DFT results

With DFT (PBEsol), we obtain for GaPN$_{2}$O [Cm] (+3% biaxial strain in the (001) plane) a ΔE vs. the undeformed cell of 20.57 meV atom⁻¹ and an average of the two in-plane principal stresses (tension taken as positive) of 9.080 GPa.